Computed values

When cobalt germanide (Co₄Ge) (R-3m, #166) is calculated with DFT-r2SCAN, the ferromagnetic stabilization energy at fixed geometry is 74.7 meV per magnetic atom, the Δ(E_AFM − EFM) per +1% volumetric strain is -1.36 meV per magnetic atom, the relative volume excess of the ferromagnetic state over the antiparallel spin state is -0.77 % and the ratio of local moment magnitudes in the ferromagnetic state to those in the antiferromagnetic state is 1.01.
We ran DFT-r2SCAN on Co₃Ni intermetallic (Pm-3m, #221) and found that its ferromagnetic stabilization energy at fixed geometry is 191.3 meV per magnetic atom, its Δ(E_AFM − EFM) per +1% volumetric strain is -1.35 meV per magnetic atom, its relative volume excess of the ferromagnetic state over the antiparallel spin state is -0.93 % and its ratio of local moment magnitudes in the ferromagnetic state to those in the antiferromagnetic state is 1.11.